DFT results

- orthorhombic Be4CdSSe4 in Imm2: r²SCAN hole mass (harmonic mean over directions) 0.438 m_e, shear modulus (Hill average) 44.02 GPa, Young's modulus (Hill average) 110.5 GPa, Poisson's ratio (Hill average) 0.256, longitudinal speed of sound in a polycrystal 5.500 km/s
- Mg3BeS4 in R-3m: r²SCAN (remark: doubtful) hole mass (harmonic mean over directions) 0.668 m_e